Crystal & Symmetry & System & Functional & Remark & Result \\
\hline
F-exchanged β-Si$_3$N$_4$(0001) (6.0 NH$_2$ and 6.0 NH per nm², 4.0 NH$_2$→F exchanges per nm²) & - & one impact of a neutral 25 eV Ar atom, incident along the normal, on a line that passes 1.43 Å from F 0.2 Å below the top and 1.64 Å from H 0.8 Å below the top, slab at 0 K, depths below the host's highest atom, negative above it & r2SCAN molecular dynamics & one trajectory, not a mean & rise in potential energy 41.9 fs into the simulation 11.78 eV; rise in potential energy 64.4 fs into the simulation 16.78 eV; rise in potential energy 120.1 fs into the simulation 12.73 eV; rise in potential energy 165.5 fs into the simulation 7.62 eV; rise in potential energy 202.3 fs into the simulation 8.80 eV; rise in potential energy 237 fs into the simulation 6.46 eV \\
low quartz (silica) & - & zirconium–boron defect pair (ZrSi–BSi), in its lowest form at each charge & r²SCAN & not checked against measurements & defect relaxation volume for q = 0 6.8 Å³ \\
hexagonal germania & - & oxygen monovacancy (VO), net spin 0 μB at charge +2 and 1 μB at charge +1 & HSE06 & one charge is never the lowest (negative U); such values missed their lab check & ΔE$_{rel}$ at q = +2, initial geometry q = +1 2.22 eV \\
chlorinated rutile TiO2(110), with 2.6 terminal Cl and 2.6 bridging Cl per nm² & - & surface Ti atom (bonded to 5 O, and to Br of the adsorbate; 2.4 Å below the adsorbate-free surface's top heavy atom) beside reacted HBr (split into Br (on Ti) and H (on O)), coverage 0.87 per nm² & r2SCAN ΔSCF on r2SCAN+rVV10 geometries & its lab check passed, but had no case like this; its calibration, in a metal, may not carry over; other products may be lower; less sure, as electrons probably drifted into a level that the hole pulls down; less sure for a transition metal in a compound & Ti 2p3/2 BE (vs. E$_{vac}$ of the adsorbate-free surface, one-point calibration to experiment) 464.21 eV \\
decomposition of adsorbed CH$_2$OH to adsorbed CH$_2$ and adsorbed OH on Al/Ru-terminated RuAl(110) & - & - & rev-vdW-DF2 & not checked against measurements & reaction energy at infinite separation of the adsorbed species -1.05 eV \\
pristine Pt(111) surface & - & reaction AlHMe2 → AlMe2* + H* (dissociative adsorption), 1.07 nm² cell & RPBE//r2SCAN+rVV10 & not checked against measurements; its electronic state is in doubt; other bonds change too & reaction energy from separated reactants to product -2.35 eV \\
amorphous oxide of Ga and Zn in the atomic ratio 1:2 & - & O atom (neighbours Ga at 1.83 Å (which has 4 O), Ga at 1.83 Å (4 O), Zn at 2.00 Å (5 O)), defect-free, quenched sample 4, 1 eV broadening, energy scale calibrated to ZnO's measured peak & r2SCAN with half a core hole & not checked against measurements; a learned potential made the glass & O K-edge absorption cross section at the 1st of 3 peaks 1.52 Mb; X-ray absorption cross-section σ at the 2nd of 3 O K-edge peaks 0.85 Mb; peak absorption cross section σ$_{peak}$ at the oxygen K edge (3rd peak out of 3) 0.66 Mb \\
bare Ag(111) substrate & - & ordered monolayer of the carboxylic acid C8H8O2 (R-COOH → RCOO* + ½ H2, R = benzyl) & rev-vdW-DF2 & not checked against measurements; a small difference, which magnifies errors & reaction energy per additional molecule as coverage goes from 3.47 to 3.97 nm⁻² (negative if favourable) -0.3 eV; reaction energy per additional molecule as coverage goes from 3.97 to 4.63 nm⁻² (negative if favourable) -0.6 eV \\
the reaction Al(CH3CH(CH2)CH3)(iPr-amd)* → Al(CH3CH(CH2)CH3)* + iPr-amd* on Al/Cu-terminated θ-CuAl2(101) & - & iPr-amd: N,N'-diisopropylacetamidinate & rev-vdW-DF2 & this method puts whole depositions too far uphill & reaction energy at infinite separation of the adsorbed species 0.41 eV \\
wurtzite aluminum nitride & P6$_3$mc & substitutional silver impurity at the aluminum site (AgAl), charge +1, spin 3/2, about C3v symmetry, nucleus: Al with 4 N at 1.88 to 1.89 Å, 3.14 Å from the atom with the most spin, mean of 3 alike & r2SCAN on HSE06 geometries & - & ²⁷Al nuclear quadrupole coupling constant (NQCC) 3.08 MHz; spin-up minus spin-down electron count in the atom's Voronoi cell 0.001 electrons \\
an O vacancy with added H near the interface of monoclinic HfO2(001) on amorphous SiO2 & - & 0.6 Å into the amorphous SiO2 from interface 1 & HSE06 & one site in one model & total spin magnetisation in charge state 0 1 μB; H–Si bond length, the shortest bond of the H atom, in charge state 0 1.507 Å; net atomic charge on the H atom from IAO population analysis, charge state 0 -0.23 e; highest Hirshfeld atomic spin density, on Hf, q = 0 0.36 μB \\
iridium monosilicide & Pnma & iodine trapped by the silicon vacancy & r2SCAN+rVV10 on rescaled r2SCAN geometries & not checked against measurements; the lowest interstitial has a host atom off its site, which may take a high barrier to reach; the small cell strains the interstitial, raising its energy & log10 of the vacancy concentration per host atom required to trap 50% of the I at 100 °C -72.9; log10 of the vacancy concentration per host atom required to trap 50% of the I at 400 °C -40.3; log10 of the vacancy concentration per host atom required to trap 50% of the I at 800 °C -25.1 \\
zinc-blende cadmium telluride & F$\bar{4}$3m & hydrogen–phosphorus defect pair ($\mathrm{H_{i}}$–$\mathrm{P_{Te}}$), charge 0, C3v symmetry, atom: the defect's P, with 1 H and 3 Cd as neighbours & r²SCAN & the structure may be metastable in r2SCAN & highest local vibrational mode (LVM) frequency with only this atom allowed to move 433 cm^-1; middle principal Einstein frequency of the atom with the rest of the lattice held fixed 292 cm^-1; lowest principal Einstein frequency of the atom with the rest of the lattice held fixed 291 cm^-1 \\
amorphous oxide of In and Zn in the atomic ratio 2:1 & - & In atom (bonded to 5 O; 3.70 Å from the defect) at an O vacancy (charge +2; the missing O was bonded to 3 In and 1 Zn; nearest metals In at 2.3 Å, In at 2.3 Å, In at 2.6 Å, Zn at 2.7 Å and In at 3.3 Å) & HSE06 on r2SCAN geometries & such values missed their lab check, which had only other elements; a learned potential made the glass; includes a lasting rearrangement of the glass & nuclear quadrupole interaction constant C_Q(¹¹⁵In) 211 MHz \\
aqueous [La(NO3)(OH)(H2O)6]⁺ & - & dodecahedral, singlet, ligand bound by 1 O; ligand, in any protonation state: nitrate & B3LYP-D4/C-PCM with 12 explicit outer waters & - & mean length of the bonds between La and ligand O 2.740 Å; average La–O distance to the hydroxo ligands 2.458 Å; average lanthanum–water bond length 2.642 Å; number of solute–outer water hydrogen bonds with the solute as donor 13; number of H-bonds accepted by the solute from the outer waters 6 \\
OH adsorbed on hydroxylated α-Al2O3(1-102), with 4.1 terminal OH and 4.1 bridging OH per nm² & - & coverage 0.82 per nm², intact & r2SCAN+rVV10 & a bond of the surface opens & min. d(O–Al), adsorbate O to surface Al 1.78 Å; closest H···O hydrogen-bonding contact, surface O-H as donor 1.40 Å; largest O-H bond length change, adsorbed minus free molecule -0.003 Å \\
aqueous [Bi(CH3N5)2(OH)2(H2O)]⁺ & - & roughly square pyramidal, singlet, ligand bound by 2 ring N, protonated at ring N ×2; ligand, in any protonation state: 5-aminotetrazolate & B3LYP-D4/C-PCM with no outer waters & - & maximum harmonic vibrational wavenumber 3807 cm^-1 \\
rhodium metal & Fm$\bar{3}$m & randomly distributed substitutional I on Rh sites, 5.8 per 100 lattice sites & PBEsol & - & density of states at the Fermi level 1.3 states/(eV atom) \\
amorphous oxide of In and Ga in the atomic ratio 1:2 & - & O atom (bonded to 1 In and 2 Ga; to 2 In and 1 Ga without the defect; 2.67 Å from the defect) at interstitial H (charge -1; as H on metal; nearest metals Ga at 1.8 Å, In at 2.1 Å, In at 2.4 Å, In at 3.3 Å and Ga at 3.5 Å) & r²SCAN & not checked against measurements; a learned potential made the glass; usually not the lowest form at this charge; includes a lasting rearrangement of the glass; without the cell's charged background, about 0.2 eV higher per unit of positive charge; with the core hole its sign may differ & initial-state O 1s core-level binding energy shift relative to the O average in the defect-free film -0.41 eV; initial-state O 1s core-level binding energy shift relative to the same atom in the defect-free structure 0.10 eV \\
Zn adatom on Ru(0001) & - & - & r2SCAN+rVV10 & this method missed its lab check on barriers; the program warned about an electronic state & E$_a$ for hopping along the fast-diffusion direction 0.100 eV \\
amorphous InGaZnO_x (In/Ga/Zn molar ratio 3/2/1) & - & metal atom (of those within 4 Å) whose 1s level changes most at an O vacancy (charge +2) & HSE06 ΔSCF on r2SCAN geometries & not checked against measurements; a learned potential made the glass; most sites include a lasting rearrangement of the glass & site-to-site variation (1σ) in the Zn 2p core-level shift across the 9 sites where the atom in question is Zn 0.45 eV \\
BaZrO$_3$ (perovskite, 8 f.u. cell, 2 Hf in place of Zr) & - & one quasi-random cell, stress-free, space group Cmcm, pseudocubic axes a ≤ b ≤ c, single domain at 0 K and fixed strain & r2SCAN+rVV10 with PBEsol's Born charges and ε∞ & not checked against measurements; its symmetry isn't settled & large-signal permittivity along c over ±1 MV/cm 45.2; c-axis induced polarization at E = 1 MV/cm 3.91 μC cm⁻²; energy storage density at 1 MV/cm along c 1.94 J/cm³ \\
bare Ni(111) substrate & - & ordered monolayer of the amine C18H39N (R-NH2 → RNH2*, R = octadecyl), 4.81 molecules per nm², 1 per cell & r2SCAN+rVV10 on rev-vdW-DF2 geometries & not checked against measurements; uncertain by about 0.2 μB & adsorbate-induced shift in the spin moment of the FM slab -0.3 μB per molecule \\
shorted capacitor of tetragonal (P42/nmc) HfO2 (100) between O-ended RuO2(100) electrodes & - & 8 cation planes thick, clamped to the polar phase's lattice, pseudocubic indices, fourfold axis in the plane along the polar phase's long axis, rutile RuO2 strained to fit the film, abrupt single-domain model, at the wider of its two interfaces & r2SCAN+rVV10 & not checked against measurements; the film's middle turned polar; an electrode reconstructed; the film reconstructed here & areal density of O(film)–Ru(electrode) contacts 7.6 per nm²; shortest contact distance between film O and electrode Ru atoms 1.95 Å; mean contact distance between the film's oxygen and the electrode's ruthenium atoms 1.98 Å; areal density of Hf(film)–O(electrode) contacts 10.2 per nm²; shortest contact distance between film Hf and electrode O atoms 2.02 Å; mean contact distance between the film's hafnium and the electrode's oxygen atoms 2.24 Å \\
hydroxyl-terminated hexagonal La$_2$O$_3$(0001) with a surface OH density of 10.0 nm⁻² & - & surface O atom (bonded to O and 5 La; 3.5 Å below the adsorbate-free surface's top heavy atom) beside reacted F2 (split into 2 × F (on La)), coverage 0.83 per nm² & r2SCAN ΔSCF on r2SCAN+rVV10 geometries & its lab check passed, but had no case like this; one of several forms of this termination; the surface is metastable, as it has a lower form; the substrate's O line converged slowly; other products may be lower & O 1s CLS in the initial-state approximation, relative to the substrate peak 2.65 eV \\
bilayer of GaSe-type Ga2SSe (Se-Ga-Ga-S from the bottom) on GaS in AbbA BccB stacking & - & sites lettered from the bottom, anions in capitals, strained to a common lattice & optB86b-vdW & not checked against measurements & electrostatic potential step Δφ across the slab (vacuum above minus below) -255.0 mV; interlayer shear mode frequency in the rigid-layer approximation 14.1 cm^-1; interlayer breathing mode frequency in the rigid-layer approximation 28.2 cm^-1 \\
SiH2I2 adsorbed on hydroxylated β-Ga2O3(010), with 5.8 terminal OH and 5.8 bridging OH per nm² & - & coverage 0.73 per nm², intact & rev-vdW-DF2//r2SCAN+rVV10 & not checked against measurements; at best metastable, as a reacted form is lower in r2SCAN+rVV10 & adsorption energy, negative when adsorption is favourable -0.56 eV \\
ordered Mg$_{0.25}$Zn$_{0.75}$Se & P$\bar{4}$3m & substitutional antimony impurity at the zinc site (SbZn), an ordered alloy & r2SCAN with HSE06 band edges & - & zero-phonon line for hole capture in charge state 0 1.94 eV; relaxation energy E$_{rel}$ (hole capture, initial charge 0) 0.75 eV; mean phonon energy ħω for hole capture at q = 0 15 meV; lower-bound estimate of the Huang–Rhys parameter S for hole trapping in charge state 0 50.0; classical barrier for nonradiative hole capture in charge state 0 0.48 eV; emission FWHM at 300 K for hole capture in charge state 0 0.47 eV \\
amorphous In2O3 & - & O atom (bonded to 4 In; 3.45 Å from the defect) at interstitial H (charge -1; as H on metal; nearest metals In at 1.9 Å, In at 2.0 Å, In at 2.9 Å, In at 3.3 Å and In at 3.4 Å) & HSE06 on r2SCAN geometries & such values missed their lab check; a learned potential made the glass; the structure isn't a minimum in HSE06; usually not the lowest form at this charge & NQCC C_Q for ¹⁷O 2.75 MHz \\
gaseous Hf(OH)2F2 & - & - & ωB97X-D3(BJ) & - & μ$_{tot}$ 3.29 D \\
adsorbate-free CoSi$_2$(111) cut to expose an intact Si-Co-Si sandwich layer & - & C atom (bonded to 3 H and O; one of 4 alike) of intact adsorbed Ti(OMe)4, coverage 0.91 per nm² & PBEsol ΔSCF on r2SCAN+rVV10 geometries & its lab check passed, but had no case like this & binding energy of the C 1s photoemission line (zero at the Fermi level, calibrated using one measured line) 286.49 eV \\
HfO2 & Pca21 & Sr on Hf's site next to interstitial H, charge 0, spin 1/2, about C1 symmetry & r2SCAN on HSE06 geometries & this charge is never the stable one; the electron may be partly the host's own & N↑ − N↓ summed over all H atoms 0.00 electrons; N↑ − N↓ summed over all Hf atoms -0.02 electrons; N↑ − N↓ summed over all O atoms 1.00 electrons; N↑ − N↓ summed over all Sr atoms 0.02 electrons \\